r2SCAN run on GeTiN2O (space group I4mm), on the lattice of HfTiN2O finished: average nearest-neighbor distance ⟨dNN⟩ = 1.928 Å, mean distance d_avg of the 5 nearest atoms from the Ge site = 2.022 Å
r2SCAN run on CaPtAs (space group P-6m2), on the lattice of LaPtAs finished: average nearest-neighbor distance ⟨dNN⟩ = 2.764 Å, mean distance d_avg of the 12 nearest atoms from the Ca site = 3.250 Å